{"formula": "amorphous indium gallium zinc oxide with an atomic ratio of In:Ga:Zn = 4:2:3", "case": "O atom (bonded to 3 In and 1 Zn; 3.47 Å from the defect) at interstitial H (charge -1; as a hydroxyl; nearest metals In at 2.6 Å, In at 2.8 Å, Zn at 2.8 Å, In at 2.9 Å and Zn at 3.0 Å)", "xc": "r2SCAN", "remark": "not checked against measurements; a learned potential made the glass; it may ionize in a larger cell; metals trap two of the electrons, and in HSE06 such forms are almost never as stable as charge +1; without the cell's charged background, about 0.2 eV higher per unit of positive charge; with the core hole its sign may differ", "initial-state ΔBE(O 1s) vs. the O mean in the defect-free film [eV]": -0.51, "initial-state oxygen 1s core-electron binding energy minus that of the same atom without the defect [eV]": -0.26}
{"formula": "amorphous indium gallium zinc oxide with an atomic ratio of In:Ga:Zn = 2:1:3", "case": "O atom (bonded to 1 In, 1 Ga and 1 Zn; 3.57 Å from the defect) at an O vacancy (charge +2; the missing O was bonded to 2 In and 2 Zn; nearest metals Zn at 2.5 Å, Zn at 2.5 Å, In at 2.5 Å, In at 3.0 Å and Zn at 3.1 Å)", "xc": "r2SCAN", "remark": "not checked against measurements; a learned potential made the glass; without the cell's charged background, about 0.2 eV higher per unit of positive charge; with the core hole its sign may differ", "initial-state ΔBE(O 1s) vs. the O mean in the defect-free film [eV]": -0.66, "initial-state oxygen 1s core-electron binding energy minus that of the same atom without the defect [eV]": 0.02}
{"formula": "amorphous In-Ga oxide (In:Ga = 1:1)", "case": "O atom (bonded to 2 In and 1 Ga; 3.07 Å from the defect) at an O vacancy (charge 0; the missing O was bonded to 4 In; nearest metals In at 1.7 Å, In at 2.1 Å, In at 2.5 Å, In at 2.6 Å and Ga at 3.8 Å)", "xc": "r2SCAN", "remark": "not checked against measurements; a learned potential made the glass; includes a lasting rearrangement of the glass; with the core hole its sign may differ", "initial-state ΔBE(O 1s) vs. the O mean in the defect-free film [eV]": -0.68, "initial-state oxygen 1s core-electron binding energy minus that of the same atom without the defect [eV]": -0.30}
{"formula": "low-density amorphous structure of InGaZnO4 at 5.24 grams per cubic centimetre", "case": "O atom (bonded to 1 In, 2 Ga and 1 Zn; 3.49 Å from the defect) at an O vacancy holding one H (charge +1; as H on metal; the missing O was bonded to 1 Ga and 2 Zn; nearest metals Ga at 1.6 Å, Zn at 2.0 Å, Zn at 2.1 Å, Zn at 3.4 Å and Ga at 3.6 Å)", "xc": "r2SCAN", "remark": "not checked against measurements; a learned potential made the glass; without the cell's charged background, about 0.2 eV higher per unit of positive charge; with the core hole its sign may differ", "initial-state ΔBE(O 1s) vs. the O mean in the defect-free film [eV]": -0.11, "initial-state oxygen 1s core-electron binding energy minus that of the same atom without the defect [eV]": 0.04}